{"formula": "Pt2Co3Ni3", "sg": "C2/m", "xc": "EAM (force field)", "transverse speed of sound in a polycrystal [km/s]": 2.182, "elastic Debye temperature [K]": 322.1}
{"formula": "ordered Si₀.₅Ge₁.₅N₂O", "sg": "P1, #1", "xc": "MACE-MPA-0 (machine-learned potential)", "volume [Å³/atom]": 13.7}
{"formula": "ordered Zr₁.₅Ti₀.₅N", "sg": "Amm2, #38", "xc": "DFT (r2SCAN)", "density of states within about 0.2 eV of the Fermi level [states/eV per atom]": 0.463}
{"formula": "ordered Ga₀.₅Al₀.₅Sb", "sg": "P3m1, #156", "case": "neutral point defect Sb_{Ga} (site 3 of 3), periodic cell with 36 atoms", "xc": "hybrid DFT (HSE06)", "largest spin moment on one atom [μB]": 0.000}
{"formula": "Sr₂MgReO₆", "sg": "Fm3̄m, #225", "case": "point defect N_{O}, 1 of 24 replaced", "xc": "SevenNet-l3i5 (machine-learned potential)", "substitution energy [eV]": 2.98}
{"formula": "NbW2MoS8", "sg": "Cm", "case": "P substituting for S (site 6 of 8), 6.25% P", "xc": "r2SCAN+D3(BJ)", "density of states within about 0.4 eV of the Fermi level [states/eV per atom]": 0.315}
{"formula": "SrPtSi", "sg": "P2₁3, #198", "case": "(001) surface, film thickness 6.5 Å", "xc": "DFT (PBE)", "density of states within about 0.2 eV of the Fermi level [states/eV per atom]": 0.449}
{"formula": "wurtzite AlP", "sg": "P6₃mc, #186", "xc": "PBEsol+D3", "computed smallest direct gap [eV]": 2.332, "observed": "AlP (F-43m): smallest direct gap = 3.6 eV (298 K)"}
{"formula": "GaBP₂", "sg": "P3m1, #156", "case": "(112̄0) surface, film thickness 3.5 Å", "xc": "PET-MAD-S 1.6 (machine-learned potential)", "surface energy [J/m2]": 0.54}
{"formula": "NbFeZn₂", "sg": "P4/mmm, #123", "xc": "DFT (PBEsol)", "lattice constant a [Å]": 2.718, "lattice constant c [Å]": 7.502, "density [g/cm³]": 8.372, "mean distance to the nearest neighbour [Å]": 2.607, "shortest distance between two atoms [Å]": 2.570}
{"formula": "Ti₂N", "sg": "I4₁/amd, #141", "case": "(001) surface, film thickness 8.7 Å", "xc": "DFT (LDA)", "density of states within about 0.2 eV of the Fermi level [states/eV per atom]": 0.546}
{"formula": "ordered Mg₀.₅Cd₀.₅S₀.₅Te₀.₅", "sg": "R3m, #160", "xc": "SevenNet-0 (machine-learned potential)", "volume [Å³/atom]": 29.7}
{"formula": "Cu₂ZnZrS₄", "sg": "I4̄2m, #121", "xc": "DFT (PBEsol)", "volume [Å³/atom]": 19.4}
{"formula": "rock salt InN", "sg": "Fm3̄m, #225", "case": "point defect O_{N}, 25% O-doped", "xc": "WC", "density of states within about 0.4 eV of the Fermi level [states/eV per atom]": 0.151}
{"formula": "GeSiN₂O", "sg": "Cc, #9", "xc": "DFT (r2SCAN)", "remark": "doubtful: it includes the strain energy of another functional's geometry", "energy of formation [eV/atom]": -1.28}
{"formula": "ordered Na₃OBr₀.₅Cl₀.₅", "sg": "Fm3̄m, #225", "xc": "DFT (PBE)", "hole mass (harmonic mean over directions) [m_e]": 1.570}
{"formula": "CsO₂", "sg": "I4/mmm, #139", "case": "point defect N_{O}, -2% (001) epitaxial strain, dopant fraction 1/16", "xc": "DFT (r2SCAN)", "substitution energy [eV]": 1.14}
{"formula": "ordered CdSe₀.₄Te₀.₆", "sg": "Cm, #8", "case": "neutral point defect Vac_{Cd} (site 1 of 5), periodic cell with 30 atoms", "xc": "DFT (PBE)", "computed widest gap near the Fermi level [eV]": 0.686, "computed gap between filled and empty levels [eV]": 0.000, "observed": "undoped CdSe0.4Te0.6 (alloy): band gap = 1.32 eV (minimum of gap versus composition)"}
{"formula": "Ge4SSeTe2", "sg": "Pm", "case": "sheet, 1 layer", "xc": "rev-vdW-DF2", "ionization energy [eV]": 4.45}
{"formula": "Cs₂FI", "sg": "P4/mbm, #127", "xc": "WC", "computed smallest direct gap [eV]": 3.248}
{"formula": "tetragonal LaOCl", "case": "point defect S_{Cl}, 1 of 16 replaced", "xc": "DFT (PBE)", "net spin moment of the cell [μB]": 1, "largest spin moment on one atom [μB]": 0.621}
{"formula": "ordered Sn₀.₂₅Si₀.₇₅", "sg": "R3, #146", "xc": "WC", "computed widest gap near the Fermi level [eV]": 0.211, "computed gap between filled and empty levels [eV]": 0.211}
{"formula": "ordered InGa₀.₅Al₀.₅O₃", "sg": "Cm, #8", "case": "point defect Cd_{In} (4-fold site), 1 of 6 replaced", "xc": "DFT (PBE)", "net spin moment of the cell [μB]": 0.999, "largest spin moment on one atom [μB]": 0.330}
{"formula": "Si₃GeSn₂", "sg": "Imm2, #44", "xc": "MACE-MPA-0 (machine-learned potential)", "lowest optical phonon at the zone centre (negative if imaginary) [cm⁻¹]": 65.88}
{"formula": "Li5CuNb2S8", "sg": "P-4m2", "case": "far pair", "xc": "DFT (r2SCAN)", "interaction energy of the pair (negative for attraction) [eV]": 0.122}
{"formula": "Y4BiSbS3", "sg": "P-6m2", "xc": "PET-OMat-S (machine-learned potential)", "energy of formation [eV/atom]": -1.46}
{"formula": "Mo₂CoS₄", "sg": "C2/m, #12", "case": "(001) surface, film thickness 10.8 Å", "xc": "DFT (PBE)", "surface energy [J/m2]": 1.75}
{"formula": "NbPS", "sg": "Immm, #71", "case": "(001) surface, film thickness 6.0 Å", "xc": "optB88-vdW", "remark": "doubtful: it includes the strain energy of another functional's geometry", "surface energy [J/m2]": 1.58}
{"formula": "YInAl₂N₄", "sg": "R3m, #160", "case": "(112̄0) surface, film thickness 7.8 Å", "xc": "hybrid DFT (HSE06)", "computed smallest direct gap [eV]": 1.751}
{"formula": "ordered Sn₀.₅Si₀.₅O₂", "sg": "Cmmm, #65", "xc": "DFT (r2SCAN)", "lattice constant a [Å]": 6.255, "lattice constant b [Å]": 6.427, "lattice constant c [Å]": 2.950}
{"formula": "FeCoNi", "sg": "I4mm, #107", "case": "(100) surface, film thickness 6.1 Å", "xc": "DFT (PBEsol)", "net moment [μB/atom]": 1.70}
{"formula": "AlB₃Sb₃As", "sg": "R3m, #160", "xc": "DFT (PBEsol)", "energy of mixing from AlB3Sb4 and AlB3As4 in the P-43m structure [meV/atom]": 31.84}